Simulation summary

Task: estimate the ωB97X-D3(BJ) result for gaseous 1,3-C4F6⁻ (doublet, anion of: hexafluoro-1,3-butadiene).
Answer: min. Hirshfeld spin on one C atom 0.02 and maximum Hirshfeld spin population ρ_s(C) 0.36

Task: estimate the PBE0-D3(BJ)//ωB97X-D3(BJ) result for BOF⁺ formation from gas-phase BOF2 (e⁻ + BOF2 → BOF⁺ + F + 2e⁻) (remark: not checked against measurements).
Answer: E_th (thermochemical, 0 K) 16.11 eV